compound, case, theory, remark, "E_t − E_v (+2/0), a-InGaZnO4 [eV]"
V_O near the a-SiO2/a-InGaZnO4 interface, "z = 0.1 Å into a-SiO2 (z = 0 at interface 2), bonding neighbors: 2 In, 1 Si", HISS, one site in one model; a nearby site is lower; a lower state of another sort isn't counted; the same calculation in HSE06 missed its lab check, 2.63